Mg4ZnHg3Se2Te6 (space group Cm) | MACE-MPA-0 (machine-learned potential) | bulk modulus 36 GPa
(10-11)-oriented AuAg surface (space group R-3m), 7.5 Å film | DFT (PBEsol) | work function 4.77 eV
ordered W0.75Mo0.25Si2 (space group Cmmm), Fe_W (site 1 of 2), 1 in 9 | DFT (r2SCAN) | density of states within about 0.4 eV of the Fermi level 0.105 states/eV per atom | spin polarisation near the Fermi level 14.21 % | net spin moment of the cell 2.023 μB | largest spin moment on one atom 1.950 μB
(110)-oriented zinc-blende BAs surface, 10.2 Å film | DFT (PBE) | ionization energy 5.15 eV
KLiTi4O8 (space group F-43m), V_O^0 (4-fold site), 28-atom cell, from the pure elements | MACE-MPA-0 (machine-learned potential) | formation energy 5.37 eV
(110)-oriented TaTi surface (space group Pm-3m), 11.6 Å film | DFT (PBE) | density of states within about 0.2 eV of the Fermi level 1.829 states/eV per atom
(001)-oriented diamond-cubic Ge surface, 10.1 Å film, hydrogen-capped | DFT (PBE) | ionization energy 4.75 eV
face-centered cubic Au, Al_Au, 1 in 27 | DFT (PBE) (remark: doubtful: it includes the strain energy of another functional's geometry) | substitution energy -1.22 eV